Computed values

At the DFT (r2SCAN) level, the (100) surface of SnCoHf [No. 216] shows an adsorption energy of whole NH3 in r2SCAN of -1.04 eV.

According to DFT (r2SCAN), the (011) surface of La2ThTe5 [Pnma] has an adsorption energy of whole NH3 in r2SCAN of -1.18 eV.

According to DFT (r2SCAN), the (001) surface of Ga13Ni8Co16Fe10Nb [No. 25] has an adsorption energy of whole NH3 in r2SCAN of -1.29 eV.

At the DFT (r2SCAN) level, the (201) surface of AlWO4 [C2/m] shows an adsorption energy of whole NH3 in r2SCAN of -1.97 eV.

At the DFT (r2SCAN) level, the (10-110) surface of Ba4As2Br [No. 166] shows an adsorption energy of whole NH3 in r2SCAN of -0.65 eV.

According to DFT (r2SCAN), the (111) surface of HoNi4Zn [F-43m] has an adsorption energy of whole NH3 in r2SCAN of -1.02 eV.

According to DFT (r2SCAN), the (201) surface of HfSc2S4 [No. 65] has an adsorption energy of whole NH3 in r2SCAN of -1.00 eV.

At the DFT (r2SCAN) level, the (001) surface of La24OTe45I [No. 8] shows an adsorption energy of whole NH3 in r2SCAN of -1.09 eV.

According to DFT (r2SCAN), the (111) surface of beta-zirconium monosilicide has an adsorption energy of whole NH3 in r2SCAN of -1.04 eV.

At the DFT (r2SCAN) level, the (131) surface of CoYSi2 [No. 63] shows an adsorption energy of whole NH3 in r2SCAN of -1.05 eV.

At the DFT (r2SCAN) level, the (11-20) surface of SrLaIn2As3 [P3m1] shows an adsorption energy of whole NH3 in r2SCAN of -0.94 eV.

At the DFT (r2SCAN) level, the (310) surface of ZrGaY4S4 [No. 87] shows an adsorption energy of whole NH3 in r2SCAN of -0.93 eV.

At the DFT (r2SCAN) level, the (301) surface of NaY14Ga3S12 [Cm] shows an adsorption energy of whole NH3 in r2SCAN of -0.99 eV.

According to DFT (r2SCAN), the (001) surface of Zr3ScC4 [No. 139] has an adsorption energy of whole NH3 in r2SCAN of -0.77 eV.

According to DFT (r2SCAN), the (0001) surface of D019 Co3W [No. 194] has an adsorption energy of whole NH3 in r2SCAN of -1.09 eV.

According to DFT (r2SCAN), the (210) surface of CoZrAs [No. 62] has an adsorption energy of whole NH3 in r2SCAN of -1.27 eV.

According to DFT (r2SCAN), the (001) surface of TaHf4N4H [No. 87] has an adsorption energy of whole NH3 in r2SCAN of -1.05 eV.

According to DFT (r2SCAN), the (105) surface of ThGeO [No. 141] has an adsorption energy of whole NH3 in r2SCAN of -1.04 eV.

According to DFT (r2SCAN), the (11-20) surface of Ga2YCaAs3 [No. 156] has an adsorption energy of whole NH3 in r2SCAN of -1.18 eV.

At the DFT (r2SCAN) level, the (110) surface of CdBaO [No. 129] shows an adsorption energy of whole NH3 in r2SCAN of -0.52 eV.

According to DFT (r2SCAN), the (100) surface of Zr2CO [No. 227] has an adsorption energy of whole NH3 in r2SCAN of -1.01 eV.

At the DFT (r2SCAN) level, the (111) surface of CrB-type NbB [Cmcm] shows an adsorption energy of whole NH3 in r2SCAN of -1.23 eV.

At the DFT (r2SCAN) level, the (010) surface of Th4Ge3Bi [No. 63] shows an adsorption energy of whole NH3 in r2SCAN of -0.86 eV.

According to DFT (r2SCAN), the (201) surface of Zr3S4 [No. 65] has an adsorption energy of whole NH3 in r2SCAN of -1.10 eV.

At the DFT (r2SCAN) level, the (010) surface of Ti3O2N2 [No. 65] shows an adsorption energy of whole NH3 in r2SCAN of -1.12 eV.

According to DFT (r2SCAN), the (241) surface of Ta2TbSmNd4N8 [No. 12] has an adsorption energy of whole NH3 in r2SCAN of -0.72 eV.

At the DFT (r2SCAN) level, the (100) surface of Cr4YC4 [No. 87] shows an adsorption energy of whole NH3 in r2SCAN of -1.11 eV.

At the DFT (r2SCAN) level, the (100) surface of TiGdO3 [No. 62] shows an adsorption energy of whole NH3 in r2SCAN of -0.93 eV.

According to DFT (r2SCAN), the (10-14) surface of Sr6PbGeO2 [R32] has an adsorption energy of whole NH3 in r2SCAN of -0.68 eV.

According to DFT (r2SCAN), the (100) surface of InNi4Ca [No. 216] has an adsorption energy of whole NH3 in r2SCAN of -0.87 eV.

According to DFT (r2SCAN), the (210) surface of hafnium diarsenide [No. 62] has an adsorption energy of whole NH3 in r2SCAN of -1.41 eV.

According to DFT (r2SCAN), the (001) surface of dicalcium cuprate [No. 71] has an adsorption energy of whole NH3 in r2SCAN of -0.60 eV.